{"compound": "α-cristobalite SiO2(101) with 4.9 single silanols per nm²", "system": "reaction O-Fe(C5H5)* + H2 → O-FeH* + CpH (co-reactant's ligand exchange; following O-H* + FeCp2 → O-Fe(C5H5)* + CpH; the grafted Fe is bonded to one O and one OH of the surface), 1.63 nm² cell", "method": "HSE06-D3(BJ)//r2SCAN+rVV10", "remark": "not checked against measurements", "adsorption energy before reaction (negative if bound) [eV]": -0.05, "reaction energy (from the separated reactants to the separated products) [eV]": 1.12, "reaction energy (from the separated reactants to the adsorbed products, before desorption) [eV]": 0.36, "desorption energy of the gaseous product [eV]": 0.76}
{"compound": "(110) surface of silicon with every outermost atom terminated by a single hydrogen atom", "system": "etch step (*Si)(*SiH)2Si• + BCl3(g) → (*Si)(*SiH)2SiCl + BCl2(g) (the dangling bond taking Cl from BCl3), 1.25 nm² slab model", "method": "HSE06-D3(BJ)//r2SCAN+rVV10", "remark": "not checked against measurements", "adsorption energy before reaction (negative if bound) [eV]": -0.37, "reaction energy (from the separated reactants to the separated products) [eV]": 0.86, "reaction energy (from the separated reactants to the adsorbed products, before desorption) [eV]": 0.56, "desorption energy of the gaseous product [eV]": 0.31}